Simulation summary

compound; space group; system; theory; remark; work function φ [eV]; experimental value
orthorhombic Ge2 Si2 Ti1 V1; F222; (110) facet, 6.3 Å film; PBE; -; 4.58; -
MgFeF4; -; (100) film, about 10 Å thick ({110} on the underlying tetragonal axes), with Cl for the outermost F; revPBE; -; 5.75; -
ordered Bi2Se0.5Te2.5; -; neutral vacant Bi site (next to 2 Se and 4 Te) in a sheet, 20-atom cell; PBEsol; doubtful: the cell, or its vacuum, may be too small for this result; 5.33; -
tetragonal Mo1 N1 Ti1; I-4m2; (100) facet, 8.4 Å film; optB88-vdW; -; 3.83; -
O4 Ta1 W1; -; slab cut parallel to the (100) plane, about 10 Å thick ({110} on the underlying tetragonal axes); PBEsol; -; 4.31; -
hexagonal tantalum disilicide; -; (0001) facet, 6.6 Å film; PBE; -; 4.23; TaSi2 (P6222): work function 4.71 eV (298 K)
orthorhombic ordered PdGe0.5Si0.5; Pmn21; (100) facet, 7.0 Å film; PBE; -; 4.53; -
CoNiCu; P3m1; (11-20) surface, 4.9 Å film; PBEsol; -; 4.52; -
monoclinic Hf1 Pt1 Se6 Ta1; Cm; freestanding sheet, 2 layers; PBE+D3(BJ); doubtful; 4.59; -
orthorhombic Ir2 Ni1 Si6; Immm; (100) facet, 3.9 Å film; RPBE; -; 4.53; -
rutile vanadium(IV) oxide; -; (001) facet, 5.6 Å film; PBE; -; 4.94; VO2 (P21/c): work function 4.81 eV
tetragonal Ga1 In5 Pt3; I-4m2; (100) facet, 9.1 Å film; AM05; -; 4.09; -
L10 PdAu; -; (110) facet, 12.0 Å film; PBE; -; 5.31; -
C54 TiSi2; Fddd; (100) surface, 6.0 Å film; LDA; -; 4.16; TiSi2 (Fddd): work function 3.95 eV
hexagonal Co1 Cu1; P-6m2; (11-20) facet, 7.4 Å film; PBE; -; 4.44; -
TiNiCu; I4mm; (110) surface, 10.8 Å film; PBE; -; 4.28; -
orthorhombic Au1 Ga1; Pnma; (001) facet, 12.6 Å film; PBEsol; -; 4.31; -
C40 NbSi2; P6222; (0001) surface, 6.6 Å film; r2SCAN; -; 4.09; NbSi2 (P6222): work function 4.19 eV (298 K)
fcc elemental tin; -; (001) facet, 9.5 Å film; LDA; doubtful; 4.35; Sn (white tin, I41/amd): work function 4.4 eV
tetragonal Ir1 O4 Ru1; P-421m; (100) facet, 6.7 Å film; PBEsol; -; 5.81; -
HfMoN2; P-6m2; (11-20) surface, 8.9 Å film; PBE; -; 3.94; -
trigonal Al2 Co2 Ga1; P3m1; (11-20) facet, 6.0 Å film; PBEsol; -; 4.77; -
fluorite-type cobalt disilicide; -; (110) facet, 7.5 Å film; PBE; -; 4.77; CoSi2 (Fm-3m): work function 4.62 eV (polycrystal)
monoclinic Al2 In3 N6 Sc1; C2/m; (010) facet, 4.7 Å film; vdW-DF2; -; 5.00; -